DFT results

bare Rh(111) following bromine adsorption, 12.1 × 10¹⁴ cm⁻² Br added, reaction 1/2 Br2(g) → Br(surface), cell area 0.75 nm² | r2SCAN+rVV10 (remark: this method missed its lab check; a rebuilt layer, which a real surface needn't reach; r2SCAN+rVV10's magnetism here may be an artefact) | coverage-averaged reaction energy, 0 → this coverage -1.42 eV | mean energy change of the reaction on going from 8.0 nm⁻² to this coverage -0.56 eV